Simulation summary

We ran transition-state theory on r²SCAN+rVV10 on the etch step (*O)3SiF + HF(g) + H2O(g) → (*O)2SiF2 + *OH + H2O(g) (HF breaking the Si-O back bond, with H2O as the proton's relay; biaxially strained by +4%) on α-cristobalite SiO2(101) with 4.9 single silanols per nm² (1.76 nm² cell) (remark: this method missed its lab check on barriers) and found that its common logarithm of the elementary-step rate constant in s⁻¹ at 25 °C, referenced to the adsorbed state is -4.5, its common logarithm of the elementary-step rate constant in s⁻¹ at 250 °C, referenced to the adsorbed state is 2.4 and its common logarithm of the elementary-step rate constant in s⁻¹ at 600 °C, referenced to the adsorbed state is 6.0.